Crystal & System & Method & Remark & Result \\
\hline
α-cristobalite SiO2(101) with 4.9 single silanols per nm² & reaction O-Zr(NEtMe)3* + NH2 → O-Zr(NEtMe)2(NMeCHMe)* + NH3 (hydrogen abstraction by a radical; following O-H* + Zr(NEtMe)4 → O-Zr(NEtMe)3* + HNEtMe; the grafted Zr is bonded to one O and one OH of the surface), 1.63 nm² cell & transition-state theory on HSE06-D3(BJ)//r²SCAN+rVV10 & not checked against measurements; depends by tenths of an eV on whether the radical is hydrogen-bonded; depends on whether the radical takes a hydrogen bond; the saddle may be that of another motion & log10 of the rate of crossing the barrier in s⁻¹ (from the gas at 1 Torr, per free site, 100 °C) 4.1; log10 of the rate of crossing the barrier in s⁻¹ (from the gas at 1 Torr, per free site, 200 °C) 4.0; log10 of the rate of crossing the barrier in s⁻¹ (from the gas at 1 Torr, per free site, 300 °C) 3.9; log10 of the rate of crossing the barrier in s⁻¹ (from the gas at 1 Torr, per free site, 400 °C) 3.9 \\
Ru atom at an interstitial site inside a suspended 2H-WS$_2$ monolayer & - & r²SCAN+rVV10 & its charges may be different centres & most stable charge with Fermi level in mid gap 0.00 e \\
α-Al$_2$O$_3$(0001) slab with a fluorinated surface holding 15.3 F per nm² & reaction Al(CF3COO)2* + F* + CF3COOH(g) → Al(CF3COO)3* + HF(g) at a top Al atom (originally bonded to 3 O and 3 F), 1.37 nm^2 surface supercell & ωB97M-V//r²SCAN+rVV10 & not checked against measurements; a state may be metastable & reaction energy of the ligand's uptake -0.50 eV \\
the gas-phase insertion MoI4 + SiCl2 → Mo(SiCl2I)I3 & - & ωB97X-D3(BJ) & the bond is only partly broken in the product & Hirshfeld charge on the Mo in the product 0.26 e; Hirshfeld charge on the Si in the product 0.17 e \\